- NbSSe, sheet, +2% biaxial strain in its plane: GFN1-xTB (tight binding) calculated band gap 0.00 eV
- PbAl2HfO6 in R32: HSE06@PBE calculated smallest direct gap 4.588 eV